Calculated properties

According to PET-MAD-S 1.6 (machine-learned potential), SnGe in Cm has an atomic volume of 29.2 Å³/atom.

At the TM level, CsVOBr3Cl in P1 (on the lattice of RbVOBr3Cl) shows a calculated bandgap energy of 1.07 eV.

According to SOGGA, Sc6ZnHg2Al3 in Cmmm has a density of states N(E) averaged over approximately E$_{F}$ ± 0.4 eV of 0.690 states/eV per atom and an excess enthalpy over a mechanical mixture of P4/mmm Sc$_{2}$ZnAl and P4/mmm Sc$_{2}$HgAl of 5.672 meV atom⁻¹.

At the HSE level, TiTlAuAg$_{2}$Te$_{4}$ in P$\bar{4}$2m shows a formation enthalpy of -0.41 eV atom⁻¹.

At the r²SCAN level, SrRbCO$_{3}$F in P$\bar{6}$m2 shows a formation enthalpy of -2.62 eV atom⁻¹.

According to r²SCAN, CdCs$_{2}$Cl$_{2}$Br$_{2}$ in I4/mmm (remark: doubtful) has a harmonic mean of the directional hole effective masses of 3.005 m_0.

At the GGA-PBEsol level, Hf2Ti2N4SO in Amm2 (remark: doubtful: the cell and its end members may not have kept one structure) shows an excess enthalpy over a mechanical mixture of I4mm HfTiN$_{2}$O and I4mm HfTiN$_{2}$S of 63.58 meV atom⁻¹.

At the LDA (VWN) level, Ru$_{2}$TaZr in P4/mmm shows a density of states N(E) averaged over approximately E$_{F}$ ± 0.2 eV of 0.872 states/eV per atom and an average band velocity magnitude at E$_{F}$ of 3.223 10⁵ m/s.

At the GLLB-SC level, HgCd$_{2}$MgSe$_{4}$ in I$\bar{4}$2m (+2.4% biaxial strain parallel to (001)) shows a calculated minimum direct band gap of 1.466 eV.

At the PET-OMat-S (machine-learned potential) level, ZnMg$_{3}$Se$_{2}$Te$_{2}$ in R3m shows a frequency of the lowest Γ-point optical mode (negative values denote imaginary frequencies) of 31.37 1/cm.

At the PET-OMAD-S (machine-learned potential) level, Pd$_{2}$PtTi in P4/mmm (fixed HfPtPd$_{2}$ cell) shows a frequency of the lowest Γ-point optical mode (negative values denote imaginary frequencies) of 98.47 1/cm.

At the MS2 level, Al$_{2}$RuTi in F$\bar{4}$3m (P = 8 GPa) shows an atomic volume of 13.7 Å³/atom.

At the GGA-PBEsol level, Mg2CdZnO4 in R-3m (at 5 GPa) (remark: without LO-TO splitting) shows a highest Γ-point phonon frequency of 620 1/cm.

At the r²SCAN level, Au$_{8}$Pt$_{2}$NbTa in C2/m (fixed TaNbPt$_{2}$Pd$_{8}$ cell) shows a density of states N(E) averaged over approximately E$_{F}$ ± 0.4 eV of 0.599 states/eV per atom.

At the r²SCAN level, NiAs-type TiAs in P63/mmc (+4.5% shear strain between [11-20] and [1-100]) shows a bulk resistivity at room temperature of 34.6 μΩ-cm.

According to MS-B86bl, CoFe2Cu2 in P2/m (remark: doubtful: it includes the strain energy of another functional's geometry) has an excess enthalpy over a mechanical mixture of R$\bar{3}$m CoCu$_{4}$ and R$\bar{3}$m CoFe$_{4}$ of -15.42 meV atom⁻¹.

According to HSE, B$_{3}$P$_{2}$Sb in P$\bar{4}$m2 has a calculated minimum direct band gap of 0.796 eV.

At the GGA-PBEsol level, ZnAu$_{2}$SiS$_{4}$ in Pmn2$_{1}$ (-3.6% biaxial strain in (001), no Poisson relaxation) shows a strain energy of 20.01 meV atom⁻¹ and an average in-plane normal stress (+ tensile, − compressive) of -5.313 GPa.

At the LDA level, Zn$_{3}$Mg$_{2}$S$_{2}$Te$_{3}$ in Imm2 (remark: doubtful: it includes the strain energy of another functional's geometry) shows a formation enthalpy of -0.71 eV atom⁻¹.

At the MACE-MPA-0+D3(BJ) (machine-learned potential) level, ZnCsP in P$\bar{6}$m2 (remark: without LO-TO splitting) shows a highest Γ-point phonon frequency of 284 1/cm.

At the rigid-ion Morse (force field) level, Sn$_{3}$GeO$_{8}$ in P$\bar{4}$m2 (+1% biaxial strain parallel to (110)) shows a strain energy of 1.976 meV atom⁻¹ and an average in-plane normal stress (+ tensile, − compressive) of 2.525 GPa.

At the HSE12s level, Li4HfS4 in I-42m shows an atomic volume of 21.8 Å³/atom.

At the Stillinger-Weber (force field) level, Zn$_{2}$CdTe$_{3}$ in P31m shows a bulk elastic modulus of 51 GPa.

At the GGA-PBEsol level, HgBa$_{2}$O$_{2}$Br$_{2}$ in C2/m (remark: doubtful) shows a harmonic mean of the directional hole effective masses of 2.728 m_0.